Calculated properties

vdW-DF-C09 run on Zr₄Ti₄CuAg₃ (space group Cm, #8) (remark: doubtful: it includes the strain energy of another functional's geometry) finished: energy of mixing ΔE_mix (reference states: ZrTiAg and ZrTiCu, both in space group I4mm) = 14.75 meV per atom